| formula | case | theory | remark | result |
|---|---|---|---|---|
| amorphous InGaZnO4 with 6.9 OH/nm² | band of the O-H stretch of hydrogen-bonded OH bonded to Ga and In (the higher in wavenumber of 2 such; one mode per cell) at the reacting site before the step O-H* + O-SiH2(NEt2)* → (O)2SiH2* + HNEt2 (earlier: SiH2(NEt2)2 binds at O-H and loses NEt2 as HNEt2), 1.2 nm² cell | GGA-PBEsol | not checked against measurements; one small patch, and a learned potential made the glass; rough, from few k-points | IR intensity per cell summed over both in-plane directions 2000 km/mol |
| clean Ag(111) | band of the umbrella of CH3 bonded to Si (3 modes per cell) at the reacting site after the step SiMe3(NMe2) → SiMe3* + NMe2*, 1.2 nm² cell | rev-vdW-DF2 | not checked against measurements; the product may have lower forms | infrared intensity per cell for polarization perpendicular to the surface 0.6 km/mol |
| SiO2(101) (α-cristobalite, 4.9 single silanols/nm²) | band of the rock of CH2 bonded to C and O (mixed with the bend of OH bonded to C and Hf; skeletal bend at OH bonded to C and Hf; the 3rd highest in wavenumber of 3 such; one mode per cell) at the reacting site after the step O-HfCl3* + glycol → O-HfCl2(OCH2CH2OH)* + HCl (earlier: HfCl4 binds at O-H and loses Cl as HCl), 1.6 nm² cell | GGA-PBEsol | not checked against measurements; another conformer than in r2SCAN+rVV10; the product may have lower forms; rough, from few k-points | IR intensity per cell summed over both in-plane directions 20 km/mol |
| clean Mo(110) | band of the C-H stretch of CH3 bonded to three Mo (one mode per cell) at the reacting site before the step Me* → CH2* + H* (earlier: Me is adsorbed alone), 1.1 nm² cell | rev-vdW-DF2 | not checked against measurements | infrared intensity per cell for polarization perpendicular to the surface 0.1 km/mol |
| dimerized Ge(100) slab (2×1 reconstruction, one terminal H per dimer atom) | band of the twist of CH2 bonded to C and N (one mode per cell) at the reacting site after the step Ge-H* + Hf(NEtMe)4 → Ge-NEtMe* + HfH(NEtMe)3, 1.3 nm² cell | rev-vdW-DF2 | not checked against measurements; the product may have lower forms | infrared intensity per cell for polarization perpendicular to the surface 0.1 km/mol |
| Si0.5Ge0.5(100)-(2×1) at 1 ML H coverage (one H on each dimer atom) | band of the rock of CH3 bonded to N (mixed with the rock of CH3 bonded to C; the higher in wavenumber of 2 such; 3 modes per cell) at the reacting site after the step Si-H* + Hf(NEtMe)4 → Si-Hf(NEtMe)3* + HNEtMe, 1.2 nm² cell | GGA-PBEsol | not checked against measurements; one random arrangement of the alloy; the product may have lower forms | infrared intensity per cell for polarization perpendicular to the surface 21 km/mol |
| β-Si3N4(0001) with 6.0 NH2 and 6.0 NH per nm² | band of the symmetric N-H stretch of NH2 bonded to Hf (the lower in wavenumber of 2 such; one mode per cell) at the reacting site after the step N-H* + N-Hf(NH2)3* → (N)2Hf(NH2)2* + NH3 (earlier: HfCl4 binds at N-H and loses Cl as HCl, then NH3 replaces the grafted group's Cl with NH2, releasing HCl (three times)), 1.5 nm² cell | GGA-PBEsol | not checked against measurements; the product may have lower forms | infrared intensity per cell for polarization perpendicular to the surface 0.4 km/mol |
| clean Ir(111) | band of the in-plane vibration of H bonded to three Ir (the highest in wavenumber of 3 such; 2 modes per cell) at the reacting site after the step SiH3* → SiH2* + H* (earlier: SiH4 dissociates at its bond to H), 1.0 nm² cell | GGA-PBEsol | not checked against measurements; one H had left the Si atom beforehand, which the equation doesn't show; the product may have lower forms | infrared intensity per cell for polarization perpendicular to the surface 1.9 km/mol |
| clean Ru(0001) | band of the skeletal bend at CH bonded to two C and Ru (mixed with the skeletal bend at Ru bonded to five C and three Ru; bend of CH bonded to two C and Ru; the highest in wavenumber of 3 such; 2 modes per cell) at the reacting site after the step RuCp2 → Ru(C5H5)* + C5H5*, 1.0 nm² cell | GGA-PBEsol | not checked against measurements; the product may have lower forms | infrared intensity per cell for polarization perpendicular to the surface 0.2 km/mol |
| otherwise clean Si(001) (2 × 1), top layer Ge | band of the Si-H stretch of SiH bonded to two Ge and Si (one mode per cell) at the reacting site after the step SiH2* → SiH* + H* (bridging neighbouring atoms of two dimers in one row (Ge and Ge)), 2.4 nm² cell | GGA-PBEsol | not checked against measurements; the product may have lower forms | infrared intensity per cell for polarization perpendicular to the surface 1.6 km/mol |
| hydroxylated α-Al2O3(0001), with 15.3 bridging OH per nm² | band of the rock of CH3 bonded to Si (mixed with the bend of OH bonded to two Al; the highest in wavenumber of 3 such; 3 modes per cell) at the reacting site before the step O-SiMe3* + TiCl4 → O-TiCl3* + SiMe3Cl (earlier: SiMe3(NMe2) binds at O-H and loses NMe2 as HNMe2), 1.4 nm² cell | rev-vdW-DF2 | not checked against measurements | infrared intensity per cell for polarization perpendicular to the surface 36 km/mol |
| bare Cu(111) | band of the symmetric Cu-O stretch of O bonded to three Cu (one mode per cell) at the reacting site after the step MoO2Cl2 → MoOCl2* + O*, 0.9 nm² cell | GGA-PBEsol | not checked against measurements; the product may have lower forms | infrared intensity per cell for polarization perpendicular to the surface 2.1 km/mol |
| clean Al(111) | band of the Al-F stretch of F bonded to Al and Mo (mixed with the Mo-F stretch of F bonded to Mo; the higher in wavenumber of 2 such; one mode per cell) at the reacting site after the step MoF6 → MoF5* + F*, 1.1 nm² cell | r2SCAN+rVV10 | not checked against measurements; the product may have lower forms | infrared intensity per cell for polarization perpendicular to the surface 2.2 km/mol |
| clean Rh(111) | band of the in-plane vibration of H bonded to three Rh (the higher in wavenumber of 2 such; one mode per cell) at the reacting site after the step H2O → OH* + H* (H2O dissociates at a bond to H), 1.0 nm² cell | GGA-PBEsol | not checked against measurements; the product may have lower forms | infrared intensity per cell for polarization perpendicular to the surface 0.0 km/mol |
| AlN(10-10), with one NH2 on each top Al and one H on each top N | band of the rock of NH2 bonded to Al (6 modes per cell) at the reacting site before the step N-H* + HfCl4 → N-HfCl3* + HCl, 0.9 nm² cell | r2SCAN+rVV10 | not checked against measurements | infrared intensity per cell for polarization perpendicular to the surface 14 km/mol |
| otherwise hydrogen-passivated Si0.25Ge0.75(001)-2×1 surface | band of the wag of H bonded to B and Si (mixed with the motion of the slab's own bonds; twist of BH2 bonded to two Si; one mode per cell) at the reacting site after the step B2H6(g) → BH3* + BH3(g) (at the two atoms of one dimer (bare Si and bare Si)), 2.5 nm² cell | GGA-PBEsol | not checked against measurements; the product may have lower forms; rough, from few k-points | IR intensity per cell summed over both in-plane directions 130 km/mol |